the CaZnF₄ (112)/SrNiF₆ (101̄0) heterointerface was studied in r2SCAN+rVV10 with HSE06 band edges, where its valence band discontinuity ΔEv (positive if higher in CaZnF₄) equals 1.11 eV and its conduction band discontinuity ΔEc (positive if higher in CaZnF₄) equals 5.10 eV. the ZnSe (110)/YScO₃ (100) heterointerface, lattice match 2 was studied in r2SCAN+rVV10 with HSE06 band edges, where its valence band discontinuity ΔEv (positive if higher in ZnSe) equals 2.06 eV and its conduction band discontinuity ΔEc (positive if higher in ZnSe) equals -1.90 eV. Within r2SCAN with HSE06 band edges, a film of GdSi on ZnS (110) (remark: this method failed a lab check: a barrier's change between two contacts on one III–V crystal; this method failed a lab check: a barrier's change between two nitrides or other such compounds on Si or Ge; 4f levels left out) is found to have an Ec − EF at the interface of 2.14 eV and an EF − Ev at the interface of 1.22 eV. Within r2SCAN+rVV10, CaF₂ (110) with a FeCo (110) overlayer (remark: this method failed a lab check: work of separation) is found to have an ideal work of separation (W_sep) of 0.880 J m⁻². Within HSE06 hybrid DFT, CuBeAlSi₂S₇ (P6₁) is found to have a calculated minimum vertical gap between the valence and conduction bands of 2.78 eV. Fm-3m KF(100) on Pca21 ZrO2(100) was studied in r2SCAN+rVV10 with HSE06 band edges, where its valence band discontinuity ΔEv (positive if higher in KF) equals -1.91 eV and its conduction band discontinuity ΔEc (positive if higher in KF) equals 0.993 eV. Nb(110) on MgTiO3(10−14) (ilmenite structure) was studied in r2SCAN+rVV10 (remark: this method failed a lab check: a work of adhesion's change between two substrates), where its separation work equals 1.84 J m⁻², its W_adh (upper limit 2 × metal surface energy) equals 1.84 J m⁻² and its contact angle (CA) equals 105 degrees. Within r2SCAN+rVV10, In₂Si₂O₇ (110) with a monoclinic ZrO₂ (110) overlayer is found to have an ideal work of separation (W_sep) of 1.58 J m⁻², a minimum interfacial distance of 2.10 Å and an interface dipole of -1.04 eV. HfNbS (Pnma) was studied in r2SCAN meta-GGA, where its K0 equals 171 GPa. Within r2SCAN meta-GGA, Ca₂HfGeO₆ (R3) is found to have a K0 of 146 GPa. Sr₂GaSbO₆ (I4/m) was studied in r2SCAN meta-GGA, where its volume per atom equals 12.2 Å^3/atom. Within a dielectric-dependent hybrid with spin–orbit coupling, NaTaO3/Na0.5Ag0.5NbO3 on SrTiO3(001) (remark: this method failed a lab check: barrier for electrons) is found to have a conduction band discontinuity ΔEc (positive if higher in Na₀.₅Ag₀.₅NbO₃) of -0.937 eV. a vertical MoO₃/SiH heterostructure of monolayers was studied in r2SCAN+rVV10 with HSE06 band edges (remark: unreliable, as it has next to no gap), where its conduction band discontinuity ΔEc (positive if higher in MoO₃) equals -2.27 eV. ML MoSSe (S side down)/TiN (100) was studied in r2SCAN+rVV10 with HSE06 band edges (remark: this method failed a lab check: a barrier's change between two contacts, against spectra), where its Ec − EF at the interface equals 0.135 eV and its EF − Ev at the interface equals 1.81 eV. Ti₈Ga₄N (P6₃/mmc) was studied in r2SCAN meta-GGA, where its volume per atom equals 15.8 Å^3/atom. the cubic ZnS (110)/Rb₂PtS₂ (013) heterointerface, lattice match 3 was studied in r2SCAN+rVV10 with HSE06 band edges, where its valence band discontinuity ΔEv (positive if higher in ZnS) equals -1.68 eV and its conduction band discontinuity ΔEc (positive if higher in ZnS) equals -0.688 eV. Within r2SCAN+rVV10, Cr(110) on Mo2C(101) (ζ-Fe2N structure) is found to have a separation work of 4.18 J m⁻², a W_adh (upper limit 2 × metal surface energy) of 4.18 J m⁻², a contact angle (CA) of 70.5 degrees and an interface spacing of 1.51 Å. MgF₂ (110) with an IrO₂ (110) overlayer was studied in r2SCAN+rVV10 (remark: this method failed a lab check: work of separation), where its ideal work of separation (W_sep) equals 2.25 J m⁻². Within r2SCAN+rVV10, cubic C (111) with a Cd (0001) overlayer, lattice match 3 is found to have a minimum interfacial distance of 2.28 Å. PbF₄ (001) with an Au (110) overlayer, lattice match 2 was studied in r2SCAN+rVV10 (remark: this method failed a lab check: work of separation), where its ideal work of separation (W_sep) equals 0.995 J m⁻². the PbF₂ (111)/hexagonal CdSe (0001)A heterointerface, lattice match 2 was studied in r2SCAN+rVV10 with HSE06 band edges, where its valence band discontinuity ΔEv (positive if higher in PbF₂) equals -1.84 eV and its conduction band discontinuity ΔEc (positive if higher in PbF₂) equals 2.13 eV. Hf₉ZnSn₂ (P4/mmm) was studied in r2SCAN meta-GGA, where its volumetric mass density equals 12.63 g cm⁻³, its E_hull (compound itself excluded from the hull) equals 44 meV atom⁻¹, its energy of cohesion equals 5.64 eV/atom and its DOS(EF) equals 0.67 per eV per atom. Within r2SCAN+rVV10, Pbcn W2C(101) on P63/mmc Li3P(0001) is found to have a minimum interfacial distance of 2.00 Å and an interface dipole of 2.25 eV. Within r2SCAN+rVV10, a vertical MoₓW₁₋ₓSe₂ (x = 0.75)/MoSTe heterostructure of monolayers is found to have an interlayer binding energy per unit area of 18.0 meV/Å², an interlayer separation of 3.74 Å and an interface dipole of 0.128 eV.